r2SCAN+rVV10 gives tetragonal KOs2O6 in I4122 a volumetric mass density of 6.73 g/cc, a formation energy with respect to competing phases of 40 meV per atom, a cohesive energy (E_coh) of 5.24 eV per atom and a total DOS at the Fermi energy of 0.24 per eV per atom. r²SCAN gives orthorhombic CoO(OH) in Pca21 a volumetric mass density of 5.59 g/cc, a formation energy with respect to competing phases of 19 meV per atom and a cohesive energy (E_coh) of 4.41 eV per atom. In the lab, CoO(OH) (R-3m) shows a density of 4.6 g/cm³.